Within HSE06, the Fe1 Mn2 Ni2 Pd1 (110) surface (P4mm) (5.8 Å film) (remark: doubtful: the cells may be in different spin or electronic states, so their differences needn't come from the stated change) is found to have a N(E) within ~0.2 eV of EF of 0.210 states/eV per atom and a DOS spin polarization near EF of 12.60 %.
the Ag1 Bi1 In1 (100) surface (Immm) (6.2 Å film) was studied in HSE06 (remark: doubtful: it includes the strain energy of another functional's geometry), where its surface energy γ equals 0.51 J/m2.
Within r2SCAN+SOC, the Cu5 Pd1 Y6 (010) surface (Cmmm) (7.3 Å film) is found to have an electron work function of 3.22 eV.
Within HSE06, the Ga2 Mg1 Zn6 (010) surface (Immm) (7.4 Å film) is found to have a computed VBM–CBM gap of 0.00 eV.
HfRhPtIn (I-4m2) was studied in r2SCAN+SOC (remark: doubtful: it includes the strain energy of another functional's geometry), where its formation energy from the elements equals -0.87 eV/atom.
Scandium replacing niobium in Ge2 Nb1 Sb2 V1 (P4mm) (1 in 4) was studied in r2SCAN+SOC, where its ΔE_sub equals -0.50 eV.
Within LAK, a neutral vacant nitrogen site in cubic ScN (32-atom cell, Sc-rich) (remark: doubtful: it includes the strain energy of another functional's geometry) is found to have a defect formation energy of -0.16 eV.
the Ga1 Ni1 V1 (11-20) surface (P6_3/mmc) (4.1 Å film) was studied in r²SCAN, where its mean nearest-neighbor separation equals 2.514 Å, its separation of the film's two opposite outermost atomic planes equals 2.696 Å and its shortest interatomic contact equals 2.490 Å.